{"compound": "TaNi6Si", "space_group": "No. 123", "method": "PET-OMat-S (machine-learned potential)", "lowest zone-center optical phonon frequency (negative if imaginary) [1/cm]": 130.6}
{"compound": "Zn3Ga2Se6", "space_group": "No. 146", "method": "HSEsol", "calculated minimum direct band gap [eV]": 2.116}